Simulation summary

Q: What does r²SCAN give for CaIrIn4 (space group Pmma)?
A: The DOS within ~0.4 eV of E_F is 0.249 states/eV per atom.

Task: estimate the r²SCAN result for the (100) surface of CaBe2N2 (space group I4/mcm) (5.5 Å film).
Answer: surface energy σ 2.38 J/m²

Q: What does GGA-PBEsol give for platinum incorporated on the rhodium sublattice (PtRh) (next to 1 P) in Rh2Ni2AsP (space group P4mm) (1 in every 8 substituted)?
A: The substitution energy is 0.83 eV.

Task: estimate the r²SCAN result for the Ga2BP3(0 1 0) surface (space group Cm) (16.3 Å thick).
Answer: electron affinity 4.90 eV

Task: estimate the GGA-PBEsol result for Ca4GeSe5 (space group I4).
Answer: calculated largest spacing between adjacent energy levels near the Fermi level 1.901 eV and calculated electronic gap between occupied and empty levels 1.901 eV

Q: What does r²SCAN give for a neutral arsenic vacancy (VAs) in In4N2PAs (space group P-42m) (supercell size: 32 atoms, reference: pure elements)?
A: The defect formation enthalpy ΔH_f is 0.93 eV.

Task: estimate the EV93 result for La4N2O3 (space group C2/m).
Answer: electron effective mass m* 1.18 m0

Task: estimate the PBEsol+SOC result for TaNbCrRu (space group P4mm).
Answer: DOS within ~0.2 eV of E_F 0.442 states/eV per atom

Q: What does HSE give for Bi3Se3O (space group P63/m) (remark: doubtful)?
A: The DOS within ~0.4 eV of E_F is 0.250 states/eV per atom.

Task: estimate the LDA result for TiCuAgF8 (space group P3m1) (remark: doubtful: it includes the strain energy of another functional's geometry).
Answer: ΔH_f -2.28 eV per atom

Q: What does GGA-PBEsol give for K2NaBP2 (space group C2/m)?
A: The average bond length from Na to its 4 closest atoms is 2.886 Å.

Task: estimate the rVV10 result for a neutral selenium vacancy (VSe) (site 8 of 8) in SnGe7Se8 (space group Pm) (supercell size: 32 atoms, reference: pure elements).
Answer: defect formation enthalpy ΔH_f 2.21 eV

Task: estimate the r²SCAN+D3(BJ)-ATM result for bismuth incorporated on the cadmium sublattice (BiCd) (next to 1 Se and 3 Te) in Cd2SeTe (space group P3m1) (1 in every 16 substituted) (remark: doubtful: the moment doesn't fit the electron count, so bands are partly filled on this k-mesh).
Answer: calculated largest spacing between adjacent energy levels near the Fermi level 0.760 eV and calculated electronic gap between occupied and empty levels 0.000 eV

Q: What does r²SCAN give for Y4Hf2ZrO12 (space group P1)?
A: The theoretical density is 6.628 g/cc, the average nearest-neighbor distance ⟨d_NN⟩ is 2.107 Å, the cell parameter a is 6.299 Å, the b is 6.344 Å, the cell parameter along the c axis is 6.534 Å and the average bond length from Zr to its 6 closest atoms is 2.123 Å.

Task: estimate the r²SCAN result for a neutral oxygen vacancy (VO) (site 2 of 4) in CaMnGe2O7 (space group C2) (33 atoms/cell).
Answer: M_tot per cell 9 Bohr magnetons and largest on-site spin moment 3.232 Bohr magnetons

Q: What does MACE-MPA-0 (machine-learned potential) give for a neutral O vacancy in YCu3O4 (space group Pm-3n) (32-atom cell, from the pure elements)?
A: The defect formation enthalpy ΔH_f is 2.65 eV.

Q: What does GGA-PBEsol give for the ScZrRh2(1 1 0) surface (space group Fm-3m) (11.4 Å thick)?
A: The DOS within ~0.2 eV of E_F is 0.567 states/eV per atom.

Task: estimate the HSE result for a neutral Pd-on-Mg antisite in MgPtPdAg (space group Pmmm) (32-atom cell).
Answer: DOS within ~0.4 eV of E_F 0.312 states/eV per atom

Q: What does r²SCAN+D4 give for a neutral hydrogen interstitial (H_i) in Rb3AuI2 (space group I4/mmm) (30 atoms/cell)?
A: The M_tot per cell is 1 Bohr magnetons and the largest on-site spin moment is 0.144 Bohr magnetons.

Q: What does GGA-PBEsol give for SrCa3Rh (space group R-3m)?
A: The DOS within ~0.4 eV of E_F is 0.753 states/eV per atom.

Q: What does r²SCAN+rVV10 give for ScAgGa (space group P63/mmc)?
A: The ΔH_f is -0.47 eV per atom.

Task: estimate the N12-SX result for a film, in (001) orientation, of ScAs (thickness ≈ 14 Å, Ti substituted for the outermost Sc).
Answer: DOS within ~0.2 eV of E_F 0.401 states/eV per atom

Task: estimate the GGA-PBEsol result for a neutral As vacancy (site 5 of 6) in GaAlAs2 (space group P3m1) (48-atom cell) (remark: doubtful: the moment doesn't fit the electron count, so bands are partly filled on this k-mesh).
Answer: M_tot per cell 0.777 Bohr magnetons and largest on-site spin moment 0.056 Bohr magnetons

Q: What does HSEsol give for a (10-10) film of Sr2CaAg6 (about 7 Å thick ({11-20} on the underlying hexagonal axes), with Cu for the outermost Ag) (remark: doubtful)?
A: The DOS within ~0.2 eV of E_F is 0.240 states/eV per atom.

Q: What does r²SCAN give for Co4Al3Ga5 (space group P-43m)?
A: The theoretical density is 6.300 g/cc, the average nearest-neighbor distance ⟨d_NN⟩ is 2.420 Å, the cell parameter a is 5.597 Å, the average bond length from Al to its 4 closest atoms is 2.427 Å and the average bond length from Ga to its 4 closest atoms is 2.422 Å.

Task: estimate the HSE result for the (0 1 0) surface plane of roterbärite (CuPdBiSe3) (11.9 Å thick).
Answer: calculated band gap 0.99 eV

Task: estimate the r²SCAN result for the CaZrIr2Al(1 0 0) surface (space group I-4m2) (4.2 Å thick).
Answer: average nearest-neighbor distance ⟨d_NN⟩ 2.537 Å, film thickness measured between the outermost atomic centers 2.595 Å and closest atom–atom distance 2.419 Å

Task: estimate the r²SCAN result for tin incorporated on the gallium sublattice (SnGa) in GaNbO4 (space group C2/m) (1 in every 6 substituted).
Answer: M_tot per cell 1 Bohr magnetons and largest on-site spin moment 0.217 Bohr magnetons

Task: estimate the PBEsol+DMFT result for aluminum incorporated on the germanium sublattice (AlGe) in K2MnGeF6 (space group R-3) (1 in every 4 substituted).
Answer: largest persistent d-electron local moment in the paramagnet 4.910 Bohr magnetons and maximum short-time (τ = 0) d-shell moment 4.919 Bohr magnetons

Task: estimate the MACE-MPA-0+D3(BJ) (machine-learned potential) result for Na2Li2ZrS2O2 (space group C2/m).
Answer: bulk modulus B 60 GPa

Q: What does r²SCAN+SOC give for the TiTa2Ru4Al(1 1 0) surface (space group P4/mmm) (10.9 Å thick)?
A: The work function φ is 4.61 eV.

Q: What does GGA-PBEsol give for B19′ TiPd?
A: The ΔH_f is -0.57 eV per atom.